DFT results

When Pb2Zn3S4Se (space group R3m) is calculated with PET-OMAD-S (machine-learned potential), the lowest optical phonon at the zone centre (negative if imaginary) is -25.82 cm⁻¹.
When ordered InP0.2As0.8 (space group R3m) (applied [11-20]–[1-100] shear of +2.25%) is calculated with PBE+D4, the energy relative to the unstrained cell is 1.241 meV/atom and the shear stress is 0.652 GPa.
We ran PBEsol on PbHgSeTe (space group R3m) and found that its density of states within about 0.2 eV of the Fermi level is 0.292 states/eV per atom, its mean Fermi velocity is 5.903 10⁵ m/s, its shear modulus (Hill average) is 11.17 GPa, its Young's modulus (Hill average) is 31.15 GPa, its elastic constant C11 is 63.53 GPa and its elastic constant C12 is 43.40 GPa.
When BiVO4 (space group Cmmm) is calculated with PET-MAD-S 1.6 (machine-learned potential), the shear modulus (Hill average) is 63.97 GPa, the Young's modulus (Hill average) is 168.9 GPa, the Poisson's ratio (Hill average) is 0.320, the longitudinal speed of sound in a polycrystal is 5.872 km/s, the transverse speed of sound in a polycrystal is 3.019 km/s and the elastic Debye temperature is 430.6 K.